r2SCAN meta-GGA gives an Ag$_{2}$MnGeTe$_{4}$(116) slab (space group I$\bar{4}$2m) (remark: perhaps lowered by a distortion) a surface energy of 0.34 J/m².
r2SCAN meta-GGA predicts that a Rb$_{2}$Pb$_{4}$O$_{7}$(010) slab (space group P$\bar{1}$) has a surface energy of 0.31 J/m².